| Crystal | Space group | Case | Functional | Result |
|---|---|---|---|---|
| ordered PbGe₁.₅Si₁.₅ | Pm | - | r²SCAN+SOC | ΔE_f 0.22 eV per atom |
| Cl | P2₁/c | under 1.5 GPa pressure | HSE06+D3 | lowest zone-centre optic mode frequency (negative when imaginary) 71.20 cm-1 |
| AlRh₃La₂ | R-3m | - | PET-OMat-S (machine-learned potential) | arithmetic mean of the Voigt and Reuss shear moduli 40.82 GPa; modulus of elasticity (Hill average) 108.8 GPa; stiffness matrix element C11 175.4 GPa; stiffness matrix element C12 57.84 GPa; stiffness matrix element C13 71.17 GPa; stiffness matrix element C33 236.3 GPa |
| ordered CaGa₀.₅Al₀.₅ | R3m | in the Ba₂GaAl lattice | optB86b-vdW+U | D(E) averaged from about 0.2 eV below to about 0.2 eV above E_F 0.482 states/eV per atom; Fermi-surface average of v_F 3.657 10⁵ m/s |